{"formula": "CsCl-type RhIn", "case": "under biaxial strain of -2% in the (001) plane", "xc": "SevenNet-0 (machine-learned potential)", "remark": "without LO-TO splitting", "highest Γ-point phonon frequency [cm⁻¹]": 162}
{"formula": "tetragonal rubidium silver copper sulfide (RbAg2CuS2)", "sg": "I4/mmm", "case": "lattice parameters set to RbNa2CuS2 values", "xc": "GGA-PBEsol", "remark": "without LO-TO splitting", "highest Γ-point phonon frequency [cm⁻¹]": 360}